crystal & case & functional & remark & result \\
\hline
amorphous ternary oxide containing indium and gallium in a mole ratio of 1 to 2 & Ga atom (bonded to 5 O; 2.33 Å from the defect) at an O vacancy with one H 4.3 Å away (charge +1; as H on metal; the missing O was bonded to 1 In and 2 Ga; the metals nearest to the vacant site are Ga at 1.9 Å, In at 2.0 Å, Ga at 2.3 Å, In at 2.9 Å and Ga at 3.5 Å) & HSE06 on r²SCAN geometries & such values missed their lab check; a learned potential made the glass & ⁷¹Ga quadrupolar coupling constant C_Q 10.1 MHz \\
amorphous ternary oxide containing gallium and zinc in a mole ratio of 2 to 1 & Ga atom (bonded to 4 O; 3.29 Å from the defect) at an O vacancy holding two H (charge +2; as one H on metal and a hydroxyl; the missing O was bonded to 2 Ga and 2 Zn; nearest metals Ga at 1.9 Å, Zn at 1.9 Å, Ga at 2.4 Å, Zn at 2.5 Å and Zn at 3.3 Å) & LAK on r²SCAN geometries & such values missed their lab check; a learned potential made the glass & ⁷¹Ga quadrupolar coupling constant C_Q 30.0 MHz \\
a-InGaZnO (In:Ga:Zn = 3:2:1) & Ga atom (bonded to 5 O; 4.00 Å from the defect) at an O vacancy (charge 0; the missing O was bonded to 1 In, 1 Ga and 1 Zn; nearest metals Zn at 2.1 Å, In at 2.3 Å, Ga at 2.5 Å, Ga at 2.6 Å and Zn at 3.2 Å) & LAK on r²SCAN geometries & such values missed their lab check; a learned potential made the glass; the sign means little, as η is near 1 & ⁷¹Ga quadrupolar coupling constant C_Q -15.3 MHz \\
amorphous Ga2O3 & Ga atom (bonded to 4 O; 3.18 Å from the defect) at interstitial H (charge -1; as H on metal; nearest metals Ga at 1.7 Å, Ga at 1.8 Å, Ga at 2.6 Å, Ga at 2.9 Å and Ga at 3.2 Å) & r²SCAN & such values missed their lab check; a learned potential made the glass; usually not the lowest form at this charge & ⁷¹Ga quadrupolar coupling constant C_Q -23.8 MHz; electric field gradient asymmetry parameter 0.89 \\
amorphous In-Ga oxide (In:Ga = 1:5) & Ga atom (bonded to 4 O; 3.56 Å from the defect) at interstitial H (charge +1; as a hydroxyl; nearest metals Ga at 2.4 Å, Ga at 2.5 Å, Ga at 2.6 Å, Ga at 2.8 Å and Ga at 3.1 Å) & LAK on r²SCAN geometries & such values missed their lab check; a learned potential made the glass; includes a lasting rearrangement of the glass & ⁷¹Ga quadrupolar coupling constant C_Q 14.9 MHz \\
amorphous ternary oxide containing gallium and zinc in a mole ratio of 5 to 1 & Ga atom (bonded to 4 O at 1.81 to 1.85 Å) (the highest in coupling of 3 such), melt-quench model no. 6, without defects & r²SCAN with semicore states & such values missed their lab check; a learned potential made the glass; the sign means little, as η is near 1 & ⁷¹Ga quadrupolar coupling constant C_Q 14.7 MHz \\
amorphous In-Ga-Zn oxide (In:Ga:Zn = 2:3:1) & Ga atom (bonded to 5 O at 1.89 to 2.06 Å), defect-free, quenched sample 8 & LAK on r²SCAN geometries & such values missed their lab check; a learned potential made the glass; the sign means little, as η is near 1 & ⁷¹Ga quadrupolar coupling constant C_Q -7.1 MHz \\
amorphous ternary oxide containing indium and gallium in a mole ratio of 1 to 1 & Ga atom (bonded to 5 O; to 4 O without the defect; 3.79 Å from the defect) at an O vacancy with one H 3.3 Å away (charge -1; as H on metal; the missing O was bonded to 1 In and 2 Ga; the metals nearest to the vacant site are In at 1.5 Å, Ga at 1.7 Å, Ga at 2.7 Å, Ga at 3.5 Å and In at 3.7 Å) & r²SCAN & such values missed their lab check; a learned potential made the glass; metals trap two of the electrons, and in HSE06 such forms are almost never as stable as charge +1 & ⁷¹Ga quadrupolar coupling constant C_Q -10.0 MHz; electric field gradient asymmetry parameter 0.19 \\
amorphous ternary oxide containing gallium and zinc in a mole ratio of 1 to 1 & Ga atom (bonded to 4 O; 3.63 Å from the defect) at an O vacancy (charge +2; the missing O was bonded to 1 Ga and 2 Zn; nearest metals Ga at 2.3 Å, Zn at 2.4 Å, Zn at 2.9 Å, Ga at 2.9 Å and Ga at 3.1 Å) & LAK on r²SCAN geometries & such values missed their lab check; a learned potential made the glass & ⁷¹Ga quadrupolar coupling constant C_Q 14.1 MHz \\
amorphous In-Ga-Zn oxide (In:Ga:Zn = 1:4:1) & Ga atom (bonded to 5 O; to 6 O without the defect; 2.31 Å from the defect) at an O vacancy holding two H (charge 0; as two H on metals; the missing O was bonded to 1 In, 1 Ga and 2 Zn; nearest metals Zn at 1.9 Å, Zn at 2.0 Å, In at 2.2 Å, Ga at 2.3 Å and Ga at 3.6 Å) & r²SCAN & such values missed their lab check; a learned potential made the glass; includes a lasting rearrangement of the glass & ⁷¹Ga quadrupolar coupling constant C_Q -9.1 MHz; electric field gradient asymmetry parameter 0.85 \\